Computed values

(100) Ba3LaO4 surface in I4/mmm, film thickness 5.4 Å by HSE06 -> density of states within about 0.2 eV of the Fermi level 0.374 states/eV per atom
(110) HfTiMoNi surface in P4mm, film thickness 9.0 Å by vdW-DF-C09 -> density of states within about 0.2 eV of the Fermi level 1.132 states/eV per atom
V5Cr4Ni in P4/mmm by BLYP -> density of states within about 0.2 eV of the Fermi level 1.038 states/eV per atom
Ag5Al, (10-10) surface slab, ~9 Å thick ({11-20} of the parent hexagonal lattice) by HSE03 (remark: doubtful) -> density of states within about 0.2 eV of the Fermi level 0.252 states/eV per atom